Computed values

r2SCAN+rVV10 run on Pca2_1 ZrO2 (101) slab in vacuum (6 cation layers), polar axis c, with 3 H2O taken up on each face and 1 × (H⁺ taken off on the positive face and H⁺ added on the negative face) per 37 Å² cell (remark: not checked against measurements; sensitive to the arrangement of H; the k-mesh can miss a band edge) finished: ionisation energy (polarization's positive face) = 6.78 eV, ionisation energy (polarization's negative face) = 5.53 eV, electron affinity (polarization's positive face) = 2.44 eV, electron affinity (polarization's negative face) = 1.19 eV, calculated band gap (counting any surface states) = 4.3 eV
one-shot HSE06 on r2SCAN+rVV10 orbitals and geometries run on Pca2_1 HfO2 (011) slab in vacuum (6 cation layers), polar axis c, 1×2 cell, with 1 × (O²⁻ added on the positive face and O²⁻ taken off on the negative face) per 74 Å² cell (remark: this method missed its lab check; the k-mesh can miss a band edge) finished: ionisation energy (from the bulk band edge, polarization's positive face) = 7.06 eV, ionisation energy (from the bulk band edge, polarization's negative face) = 7.71 eV